* (11-20)-oriented Bi1 La1 S3 surface in P3m1, 9.2 Å thin film: MACE-MPA-0 (machine-learned potential) surface energy 0.25 J/m²
* (100)-oriented MnP-type NiSi surface in Pnma, 10.4 Å thin film: PBE surface energy 2.09 J/m²
* AlBN2 in Pmc21, (010) surface, 5.0 Å film: LDA (remark: doubtful: it includes the strain energy of another functional's geometry) surface energy 2.97 J/m²
* (001)-oriented Cu1 O3 Sr2 surface in Immm, 19.1 Å thin film: r2SCAN (remark: doubtful: it includes the strain energy of another functional's geometry) surface energy 0.73 J/m²